crystal  symmetry  case  method  remark  [ρ(B) − ρ(0)]/ρ(0) (orbital, B ⊥ J, mean of three axes, Bλ = 100 T nm) [%]  [ρ(B) − ρ(0)]/ρ(0) (orbital, B ⊥ J, mean of three axes, Bλ = 1000 T nm) [%]  relative resistivity change from orbital motion in a longitudinal magnetic field, averaged over three axes at Bℓ = 100 T nm [%]  relative resistivity change from orbital motion in a longitudinal magnetic field, averaged over three axes at Bℓ = 1000 T nm [%]
CaAuAl  Pnma  r2SCAN structure, axes b < a < c  HSE06 + Boltzmann transport with a constant mean free path  not checked against measurements  1.8  44  0.86  16
lithium silver germanide (Li2AgGe)  R-3m  r2SCAN structure  r2SCAN + Boltzmann transport with a constant mean free path  not checked against measurements  1.7  56  1.3  20
intermetallic Y2Ni2Sn  Immm  r2SCAN structure, axes a < b < c  r2SCAN + SOC + Boltzmann transport with a constant mean free path  not checked against measurements  1.4  46  0.51  13
intermetallic RhSn2  I4/mcm  r2SCAN structure  r2SCAN + Boltzmann transport with a constant mean free path  not checked against measurements  2.3  53  1.3  19
intermetallic Al6Re  Cmcm  r2SCAN structure, axes b < a < c  LAK + Boltzmann transport with a constant mean free path  not checked against measurements  1.2  27  0.51  13
NbS3-HP  P21/m  r2SCAN structure, axes b < a < c  PBEsol + Boltzmann transport with a constant mean free path  not checked against measurements; without dispersion, so weakly bound layers or chains may lie too far apart  2.7  150  1.6  40
intermetallic Hf3Au2Al  Fd-3m  r2SCAN structure  r2SCAN + SOC + Boltzmann transport with a constant mean free path  not checked against measurements  5.7  130  2.5  25
intermetallic Pt3Ga  P4/mbm  r2SCAN structure  r2SCAN + SOC + Boltzmann transport with a constant mean free path  not checked against measurements  1.9  52  0.79  18
intermetallic BaAg2Sn2  I4/mmm  r2SCAN structure  PBEsol + Boltzmann transport with a constant mean free path  not checked against measurements  0.89  27  0.26  8.9
intermetallic Ca2Hg  Pnma  r2SCAN structure, axes b < a < c  HSE06 + Boltzmann transport with a constant mean free path  not checked against measurements  3.3  56  2.2  31
CaRh6As4  P-6m2  r2SCAN structure  r2SCAN + SOC + Boltzmann transport with a constant mean free path  not checked against measurements  1.4  44  0.77  16
Zr2Al3  Fdd2  r2SCAN structure, axes c < a < b  PBEsol + Boltzmann transport with a constant mean free path  not checked against measurements  1.5  43  0.55  16